With optB88-vdW//rev-vdW-DF2, we obtain for the reaction TiNBr3* → TiNBr2* + Br* on N/Ti-terminated TiN(100) (remark: this method puts whole depositions too far uphill) a reaction energy with each species adsorbed separately of 0.19 eV. Calculations on F incorporated on the N sublattice (F_N) in boron nitride (F-43m) with DD-RSH-CAM yield a shortest F–B separation, defect charge +2 of 1.76 Å, a fluorine displacement from the lattice site in the +2 charge state of 0.04 Å, a shortest F–B separation, defect charge +1 of 1.60 Å, a fluorine displacement from the lattice site in the +1 charge state of 0.23 Å, a shortest F–B separation, defect charge 0 of 1.50 Å and a fluorine displacement from the lattice site in the 0 charge state of 0.32 Å. With HSE06+rVV10 on r2SCAN+rVV10 geometries, we obtain for single cesium adatom on suspended monolayer MoTe2 (1H polytype) without defects (remark: not checked against measurements) a ΔE‡ for passage through the sheet, relative to the landing site of 6.67 eV and a cross-layer diffusion barrier from the global-minimum site of 6.71 eV. With DFT-PBEsol, we obtain for the polar Pca2₁ phase of Hf0.5Zr0.5O2 with 6.25 cat.% Sc and compensating vacancies on 1.56% of O sites ((001)-oriented film, ε = +1% (biaxial), one Hf15Zr15Sc2O63 special quasirandom structure, monodomain, x1 along the long cell axis, x3 along P referenced to fluorite) (remark: not checked against measurements) a piezoelectric modulus e33 of -1.56 C/m², a piezoelectric modulus e31 of -1.82 C/m², a piezoelectric modulus e32 of -1.54 C/m², a piezoelectric modulus e15 of -0.34 C/m² and a piezoelectric modulus e24 of 0.62 C/m². With DFT-r2SCAN, we obtain for the Σ43 (335)[1-10] symmetric tilt grain boundary in fcc Au (remark: this method missed its lab check; a lower structure may exist) a grain boundary formation energy of 0.295 J/m^2 and an interfacial excess volume per unit area of 0.25 Å. Calculations on a Mg interstitial (Mg_i) in anatase (titanium dioxide) with DFT-r2SCAN yield a magnesium Bader net charge at a total defect charge of +2 of 1.74 e. With DFT-r2SCAN, we obtain for an O atom (bonded to 2 Ga and 1 Zn; 3.32 Å from the defect) at an O vacancy holding two H (charge 0; as two H on metals; the missing O was bonded to 2 In and 1 Zn; nearest metals In at 2.1 Å, In at 2.5 Å, Zn at 2.5 Å, Zn at 2.6 Å and Zn at 3.7 Å) in InGaZnO4 in a low-density amorphous state at 4.75 g/cm³ (remark: such values missed their lab check; a learned potential made the glass) a ¹⁷O quadrupolar coupling constant C_Q of 4.79 MHz and an asymmetry parameter η of the electric field gradient tensor of 0.66. With a collision-limit estimate on ωB97M(2)//PBE0-D3(BJ), we obtain for the gas-phase reaction Ru(C2Me2)(CO)4 → Ru(C2Me2)(CO)3 + CO (C2Me2: 2-butyne) (remark: not checked against measurements) an upper bound on log10(k∞/s⁻¹) at 200 °C of 7.8, an upper bound on log10(k∞/s⁻¹) at 300 °C of 9.6 and an upper bound on log10(k∞/s⁻¹) at 400 °C of 10.8. Calculations on Al substituting for Ti at the (131) twin boundary in C54 TiSi2 (substituting for Ti 1.3 Å from the boundary plane, one solute atom per 0.73 nm², with a the shortest axis and c the longest) with DFT-r2SCAN (remark: not checked against measurements) yield an E_seg relative to a substitutional site in bulk TiSi2 (negative if bound) of -0.22 eV. Calculations on the elementary step CH3C(O)O* + * → CH2C(O)O* + H* on Cu(111) with rev-vdW-DF2 yield a C-H bond length in the transition state (breaking bond) of 1.78 Å, a transition-state imaginary-mode wavenumber with immobile slab atoms, sign dropped of 779 1/cm, a net QTAIM charge on the adsorbate in the transition state of -0.95 e and a ΔZPE‡ (forward) of -0.20 eV. Calculations on gas-phase negative ion formation via e⁻ + YOCl → YCl + O⁻ with PBE0-D3(BJ)//ωB97X-D3(BJ) (remark: not checked against measurements) yield a thermochemical threshold at 0 K of 5.29 eV. Calculations on HF-induced Ge-H cleavage in Ge(GeH3)2(OH)-H (Ge cluster model, aqueous) (direct reaction in 1 M etchant without forming an adduct, 3 extra explicit solvent waters) with LC-ωPBE-D3(BJ)/SMD//B3LYP-D4 (remark: this method missed its lab check; ωB97M-V's barriers for Ge and SiGe are far above those from measured etch rates) yield a Gibbs free energy of activation ΔG‡ at 25 °C for the greatest climb from the reactants or any previously reached minimum of 130.6 kJ/mol and a log10 of the reaction rate per bond in 1/s from the Eyring equation at 25 °C with 1 M etchant of -10.1. Calculations on CH2CCHC(CH2)OH* on Mo(111) with rev-vdW-DF2 yield a ΔZPE of adsorption of -0.06 eV, a q_ads (Bader) of -1.36 e, a work-function difference between the surface with and without the adsorbate, one adsorbate per 1.2 nm² of -0.25 eV and a highest adsorbate normal-mode frequency (harmonic approximation) of 3015 1/cm. With transition-state theory on rev-vdW-DF2//r2SCAN+rVV10, we obtain for the reaction imidazole → N2C3H3* + H* (by N-H scission) on amorphous HfO2 surface bearing 6.7 OH groups per nm² (1.19 nm² supercell, gas pressure 10 Pa) (remark: this method missed its lab check on sticking probabilities; one patch of a glass that a learned potential made; the product can fall back, so it assumes a further step that takes 1 s; with estimated vibrations) a log10(net TOF / s⁻¹) at 150 °C, without competing reactions of -7.1, a log10(net TOF / s⁻¹) at 250 °C, without competing reactions of -7.3, a log10(net TOF / s⁻¹) at 350 °C, without competing reactions of -8.3 and a log10(net TOF / s⁻¹) at 450 °C, without competing reactions of -9.1. With harmonic transition-state theory on RPBE//rev-vdW-DF2, we obtain for the reaction hfac* → CHC(CF3)O* + CF3CO* on Ir(211) (hfac: hexafluoroacetylacetonate) a log10 k_f(200 °C) in s⁻¹ of 7.1, a log10 k_f(300 °C) in s⁻¹ of 8.2, a log10 k_f(400 °C) in s⁻¹ of 9.0 and a 300 °C reverse rate constant per site at unit coverages, log10(k/s⁻¹) of 0.9. Calculations on an isolated pair of neutral Cu and As atoms (lowest electronic state found, spin-unrestricted) with scalar-relativistic r2SCAN yield a 2M_S at R = 1.2 Å of 2, a 2M_S at R = 1.3 Å of 2, a 2M_S at R = 1.4 Å of 2, a 2M_S at R = 1.5 Å of 2, a 2M_S at R = 1.6 Å of 2 and a 2M_S at R = 1.8 Å of 2. With DFT-HSE06, we obtain for the H-Y pair (H_i–Y_Al) in wurtzite aluminum nitride (P63mc) (lowest-energy configuration for each charge state) (remark: not checked against measurements) a (+1/-1) charge transition level above the VBM at -1.5% hydrostatic volume change of 3.415 eV, a (+1/-1) charge transition level above the VBM at +1.5% hydrostatic volume change of 3.371 eV, an ε(+1/-1) − E_VBM at -2% biaxial (001) strain of 3.575 eV, an ε(+1/-1) − E_VBM at +2% biaxial (001) strain of 3.191 eV, a CTL (+1/-1) from the valence band edge at -1% strain, [100] uniaxial loading, most favourable orientation of 3.414 eV and a CTL (+1/-1) from the valence band edge at +1% strain, [100] uniaxial loading, most favourable orientation of 3.347 eV. With r2SCAN on r2SCAN+rVV10 geometries, we obtain for an F atom (in CHF2; bonded to C; one of 2 alike) of reacted CF2 (turned into CHF2 (with H from the slab, on Si)) on 4H-SiC(0001) surface with each topmost Si atom capped by one H atom (surface coverage 1.02 nm⁻²) (remark: other products may be lower) a Bader atomic charge q(F) in the electronic ground state of -0.67 e, a net Bader charge of the core-ionized fluorine atom, core-hole charge included of 0.05 e and a number of electrons gained by the adsorbate on core-hole formation from Bader analysis, which overestimates the charge transfer of 0.19. With r2SCAN+rVV10, we obtain for perovskite SrTiO3 with 1 Hf for Ti in 4 formula units ((001) film clamped to the lattice of SrRuO3, space group P4) (remark: not checked against measurements; functionals give different space groups; for one orientation of the dopants) an average bond length at the Sr sites of 2.733 Å, a d_min of Sr bonds of 2.567 Å, an effective number of nearest neighbors around Sr of 10.8, a largest Sr displacement magnitude u_max from ideal positions of 0.11 Å, an average bond length at the Hf sites of 2.054 Å and a d_min of Hf bonds of 2.050 Å. With r2SCAN-D4//ωB97X-D3(BJ), we obtain for OsO3F⁻ formation by electron attachment to gas-phase OsO3F2 with loss of a neutral fluorine atom (remark: not checked against measurements) a thermochemical threshold at 0 K of 0.42 eV. With LC-ωPBE + transition-state theory with a kT/h prefactor, we obtain for a Si dangling bond (backed by three O) near the interface of SiO2 on the polar faces of 4H-SiC (4.6 Å into the amorphous SiO2 from interface 1, the Si face, (0001), of 4H-SiC against SiO2, total charge 0, reaction: Si• + HF → Si-F + H) (remark: one path at one site in one model; the released atom ends up bonded, not free; an end point may not be fully relaxed; more than one step, with one saddle converged; not checked against measurements) a common logarithm of the zero-point-corrected back-reaction rate in s⁻¹ at 125 °C of -40.4 and a common logarithm of the zero-point-corrected back-reaction rate in s⁻¹ at 400 °C of -18.4. Calculations on the reaction [C4H7O2]* + HfCl4 → Cl* + [C4H7O2]HfCl3 at a full inhibitor layer of butanoic acid (bound by nPrCOOH + OH* → C4H7O2* + H2O; 3.4 per nm²), less one molecule per cell, on amorphous SiO2 surface bearing 4.1 OH groups per nm² (1.45 nm² supercell, gas pressure 10 Pa) with transition-state theory on rev-vdW-DF2//r2SCAN+rVV10 (remark: not checked against measurements; a higher saddle may lie on the way; an unconfirmed saddle; one patch of a glass that a learned potential made; the separated products may be too high; the slab has a lower form; with estimated vibrations) yield a log10(net TOF / s⁻¹) at 150 °C, without competing reactions of -8.5, a log10(net TOF / s⁻¹) at 250 °C, without competing reactions of -4.4 and a log10(net TOF / s⁻¹) at 350 °C, without competing reactions of -2.7. Calculations on MnP-structured PdSi(010) with a thin SiO2 capping layer made by melt-quenching (layer areal density 39 atoms/nm², average of 2 samples, 137 Å² in-plane cell) with LAK + Boltzmann transport (remark: the same calculation in r2SCAN missed its lab check on pure metals; a learned potential made the layer) yield a diffusivity of surface scattering, 1 - p (0 if perfectly specular) of 0.921, an excess resistivity × film thickness per surface, thick-film limit, mean over current directions of 20.85 μΩ cm nm, a surface-scattering contribution to the resistivity–thickness product per surface, thick-film limit, current along [100] of 16.12 μΩ cm nm and a surface-scattering contribution to the resistivity–thickness product per surface, thick-film limit, current along [001] of 25.59 μΩ cm nm. With HSE06 on r2SCAN geometries, we obtain for B-doped 4H-SiC (P6₃mc, 1.0×10²¹ cm⁻³, 2.08% of Si sites substituted) (dopants: neutral and periodic, site: hexagonal, neighbors: 4 C, lattice: undoped r2SCAN, site symmetry: 3m, SOC: off) (remark: this method missed its lab check; another form is close in energy, and other methods may prefer it) an optical mass m_opt of the pristine host in the rigid-band approximation (RBA) at equivalent hole doping of 1.03 mₑ and an unscreened Drude plasma frequency of the pure host with equivalent rigid-band hole doping of 1.16 eV. Calculations on amorphous SiOₓ (x = 1.5) containing one interstitial In atom (charge state +1, ground-state site in each structural model, averaged over models) with DFT-r2SCAN (remark: this method missed its lab check; the glass is a bond-switching model) yield a NN distance around In of 2.71 Å. With PBEsol at r2SCAN's lattice, we obtain for the H-H pair (H_i–H_i) in diamond cubic silicon (Fd-3m) (charge 0, nearly D2d symmetry) a hydrogen–hydrogen bond distance in the defect centre (cell of 64 sites, Brillouin zone sampled at one point) of 0.802 Å. With r2SCAN-D4//PBE0-D3(BJ), we obtain for the gas-phase reaction SeH(NiPr2) → Se + HNiPr2 (remark: not checked against measurements) a reaction enthalpy change, ΔH_rxn (298 K) of 118.8 kJ/mol. With r2SCAN+rVV10//rev-vdW-DF2, we obtain for the cleavage of surface-bound SiH into adsorbed H and Si atoms on the Ni/Si-terminated (111) facet of NiSi (remark: not checked against measurements) a reaction energy with each species adsorbed separately of -0.32 eV. With DFT-r2SCAN, we obtain for a free-standing 1.55 nm diameter [100] nanowire of Ag (Fm-3m) (45 atoms per repeat) (remark: not checked against measurements) an energy per atom relative to the bulk crystal at 0 K of 0.307 eV atom⁻¹ and an excess energy normalized by the nominal surface area at 0 K of 1.10 J/m^2. With r2SCAN+rVV10//rev-vdW-DF2, we obtain for the reaction W((CH3)3CN)* + O* → W(CH3C(CH2)(CH3)N)* + OH* on W(110) (remark: the same calculation in rev-vdW-DF2 missed its lab check; a bond is so stretched that an adsorbate may be little more than its pieces; a ligand is bound by another atom than usual; the barrier may be far too high, as the path may not begin at the reactant's lowest pose) an E_a relative to separately adsorbed reactants of 2.21 eV. Calculations on the reaction CH3* + H* → CH4(g) (recombinative desorption) at two neighbouring rebonded atoms at a step's foot (Si-CH3 and Ge-H) on otherwise Cl-covered Si(001)-(2×1) with SB steps (rebonded) (periodic surface cell, 4.73 nm²) with transition-state theory on RPBE//r2SCAN+rVV10 (remark: r2SCAN+rVV10 missed its lab check on barriers) yield a decadic logarithm of the kinetic constant for passing over the barrier, k in s⁻¹, at 400 °C of -4.4, a decadic logarithm of the kinetic constant for passing over the barrier, k in s⁻¹, at 600 °C of -0.3, a decadic logarithm of the kinetic constant for passing over the barrier, k in s⁻¹, at 800 °C of 2.3 and a decadic logarithm of the kinetic constant for passing over the barrier, k in s⁻¹, at 1000 °C of 4.1. With HSE06 on r2SCAN geometries, we obtain for an O atom (bonded to 2 In, 1 Ga and 1 Zn; 2.98 Å from the defect) at an O vacancy (charge +2; the missing O was bonded to 2 In and 2 Zn; nearest metals Zn at 1.9 Å, In at 2.2 Å, In at 2.3 Å, Zn at 2.6 Å and Ga at 3.2 Å) in In-Ga-Zn oxide (amorphous, 5:1:6 metal atomic ratio) (remark: such values missed their lab check; a learned potential made the glass) a ¹⁷O quadrupolar coupling constant C_Q of 3.81 MHz.